First-principles data

TaGe (No. 198); DFT-r2SCAN; states at Fermi level with spin-orbit coupling: 0.31 per eV per atom
Ti5ON4 (No. 71); DFT-r2SCAN; bulk modulus: 280 GPa
Mg3HgS4 (No. 31); DFT-r2SCAN; mean electron effective mass: 0.31 m_e
Ni2InTaO6 (No. 146); r2SCAN+U; electrons per atom (filled shells, Ni 3d): 8.2; band centre from the valence band top (filled shells, Ni 3d): -2.52 eV; electrons per atom (filled shells, In 5s): 0.5; band centre from the valence band top (filled shells, In 5s): -5.51 eV; electrons per atom (filled shells, In 5p): 0.7; band centre from the valence band top (filled shells, In 5p): -4.16 eV
CaPb3Cl4F4 (No. 99); r2SCAN with spin–orbit coupling; valence spin splitting: 2 meV; conduction spin splitting: 0.00 meV; conduction spin splitting coefficient α: 0.05 eV Å
Co2FeF6 (No. 136); r2SCAN+U; mean spins with what they induce (Co): 3 μB; mean spins with what they induce (Fe): 4 μB
ScNiCuSi2 (No. 119); DFT-r2SCAN; resistivity times mean free path along worst axis: 14.5 ×10⁻¹⁶ Ω m²
CoCl3F4 (P-1); DFT-HSE06; theoretical band gap: 0.5 eV
VBO4 (No. 2); DFT-r2SCAN; theoretical least direct gap: 3.01 eV
Tl3In3CrCl8 (No. 12); r2SCAN+U+rVV10; net magnetic moment: 0.0 μB/atom
La3Rh8Pd (No. 166); DFT-r2SCAN; elastic constant (C11): 233 GPa; elastic constant (C12): 137 GPa; elastic constant (C13): 100 GPa; elastic constant (C33): 226 GPa; elastic constant (C44): 35.0 GPa; elastic constant (C14): 18.5 GPa
IrZn6 (Cmmm); DFT-r2SCAN; absorption of a small sphere in water (400 to 700 nm): 15 μm²/μm³; absorption of a small sphere in water (700 to 1350 nm): 6.3 μm²/μm³
BaV13O18 (No. 1); r2SCAN+U; other spins edge below the valence band top: 0.18 eV; other spins edge above the conduction band bottom: 0.06 eV
As2Te2S (R-3m); GW (G0W0@r2SCAN); theoretical band gap: 0.9 eV
Zr3Ni8Cu (No. 160); DFT-r2SCAN; electrons per atom (filled shells, Zr 4d): 3.2; band centre from the Fermi level (filled shells, Zr 4d): -2.81 eV; electrons per atom (filled shells, Ni 3d): 8.8; band centre from the Fermi level (filled shells, Ni 3d): -2.21 eV; electrons per atom (filled shells, Cu 3d): 9.7; band centre from the Fermi level (filled shells, Cu 3d): -3.00 eV
Ga2SiF6 (Pnnm); DFT-r2SCAN; elastic constant (C44): 2.7 GPa; elastic constant (C55): 5.2 GPa; elastic constant (C66): 7.8 GPa